Computed values

YIn2AlS6 [C2/c, monoclinic], at T = 600 K by r2SCAN+rVV10 -> lattice thermal conductivity (a) 0.87 W/(m K), lattice thermal conductivity (b) 0.78 W/(m K), lattice thermal conductivity (c) 0.96 W/(m K)
Cs2LiVS4 [Fddd] by r2SCAN+rVV10 -> mean phonon frequency (Cs) 55 cm-1, mean phonon frequency (Li) 360 cm-1, mean phonon frequency (V) 319 cm-1, mean phonon frequency (S) 216 cm-1